Calculated properties

compound, case, functional, remark, principal ¹¹⁹Sn hyperfine value (smallest in size) [MHz], principal ¹¹⁹Sn hyperfine value (middle in size) [MHz], principal ¹¹⁹Sn hyperfine value (largest in size) [MHz]
cassiterite (SnO2), "Sn vacancy (V_Sn), charge -1, spin 1/2, about C1 symmetry, nucleus: Sn with 6 O at 2.00 to 2.26 Å, 3.07 Å from the atom with the most spin", hybrid DFT (HSE06), the state is in doubt; the isotropic part lacks core polarization, 46.3, 52.4, 53.7